Crystal	Space group	System	Method	Remark	Vacuum work function [eV]
tetragonal Rh2TaHf3(110)	P4/mmm	9.2 Å thick	r²SCAN+SOC	-	4.17
tetragonal MoTaN(101)	P4/nmm	11.4 Å thick	DFT-r2SCAN	-	4.65
NiRu2Mo	-	film, in (100) orientation,, film thickness ca. 8 Å, Miller–Bravais indices {11-20} in the hexagonal parent, Cu substitution at the outermost Ni positions	DFT-PBEsol	-	4.46
PtPd4Cu4	I4/mmm	(001) surface, 5.6 Å film	HSEsol	-	5.03
cubic InCuAgSc(110)	F-43m	11.5 Å thick	r²SCAN+D3(BJ)	-	4.18
Pt6Ni5P	Immm	(001) surface, 17.2 Å film	HSE12s	doubtful: the run may have ended in a false, metastable or unconverged electronic or spin state	4.90
tetragonal MgCaSb(100)	I4/mmm	8.8 Å thick	DFT-r2SCAN	-	3.65
tetragonal PtIrSc2(110)	P4/mmm	4.5 Å thick	DFT-HSE06	-	3.66
tetragonal Pt5Cr(110)	P4/mmm	7.7 Å thick	DFT-PBEsol	doubtful	5.43
V7Ru5	Cmmm	(010) surface, 6.3 Å film	HISS	-	4.71
NbRh2Al	-	(110) film, about 8 Å thick, with Cd for the outermost Al	HISS	-	4.52
Au5Pd4	-	film, in (001) orientation,, ~12 Å slab cut parallel to {100} of the cubic parent structure, with Ag occupying the outermost Au sites	DFT-PBEsol	-	4.98
tetragonal Nb2Ti2CN3(110)	P4mm	10.8 Å thick	r²SCAN+rVV10	-	3.21
Al2C	P63/mmc	(10-10) surface, 13.5 Å film	vdW-DF-C09	doubtful	3.37
rhombohedral Ga4CuNi2Y(11-20)	R-3m	8.1 Å thick	r²SCAN+rVV10	-	4.35
CuAg2Mg	-	film, in (100) orientation,, film thickness ca. 10 Å, Miller indices {110} referred to the underlying tetragonal lattice	DFT-PBEsol	-	4.12
PdCoLaP2	-	film, in (110) orientation,, thickness ≈ 8 Å, indexed as {100} in the underlying tetragonal cell, Ru substituted for the outermost Co	DFT-HSE06	-	3.95
tetragonal NbMnO4(100)	I-4m2	7.8 Å thick	AM05	-	5.21
HfPd2Au	P4/mmm	(110) surface, 9.7 Å film	DFT-r2SCAN	-	4.54
tetragonal Al2NiTi(110)	P4/mmm	6.0 Å thick	DFT (LDA)	-	4.54
InRh2Ba	-	film, in (10-10) orientation,, thickness ≈ 12 Å, indices referred to the ordered cell, Cu substituted for the outermost Rh	DFT-HSE06	-	3.23
rhombohedral NiFe3(0001)	R-3m	6.5 Å thick	DFT-HSE06	-	3.60
IrPdCuGa	F-43m	(110) surface, 4.2 Å film	DFT-PBEsol	-	5.03
monoclinic Hf6C3N2O(100)	C2/m	6.8 Å thick	DFT-PBEsol	-	2.68
orthorhombic InCaSrN(001)	Cmcm	4.9 Å thick	DFT-r2SCAN	doubtful	2.64
tetragonal CaBaSb(101)	P4/nmm	12.9 Å thick	DFT-PBEsol	-	3.36
SnAu	-	(110) film, about 15 Å thick	DFT-PBEsol	-	4.40
tetragonal RuRb2Cl5Br(100)	I4mm	7.0 Å thick	DFT-PBEsol	-	5.79
tetragonal Sn4CdTe5(110)	I4	20.9 Å thick	DFT-PBEsol	-	4.35
tetragonal Co3FeSc4(100)	I4/mmm	8.7 Å thick	DFT-HSE06	-	3.91
BaPd2Ga	R-3m	(11-20) surface, 6.6 Å film	DFT-r2SCAN	-	3.16
trigonal Mo4Nb5(10-10)	P-3m1	7.8 Å thick	DFT-r2SCAN	-	3.78